Computed values

Compound  Space group  System  Theory  Remark  Surface energy [J/m²]
Y₂Rh₂Zn(100) surface  Immm  10.2 Å thick film  HISS  doubtful: it includes the strain energy of another functional's geometry  1.43
Bi2InS4Cl  C2/m  (010) surface, 3.9 Å film  PBEsol  -  0.26